DFT results

formula  symmetry  system  method  remark  result
Ni<sub>5</sub>PtSi<sub>3</sub>  Amm2, #38  -  GGA-PBEsol  -  enthalpy of formation -0.6 eV atom⁻¹
Ge<sub>7</sub>Si(110) slab  C2/m, #12  13.0 Å film with H-terminated surfaces  HSE06@PBE  -  IP 4.7 eV
NbMo2  P-3m1  -  WC  doubtful  mean carrier speed at the Fermi energy 7.394 10⁵ m/s
PtPdAu<sub>2</sub>  P2/m, #10  -  GGA-PBE  -  lattice constant a 4.957 Å; lattice parameter b 2.866 Å; cell length c 4.962 Å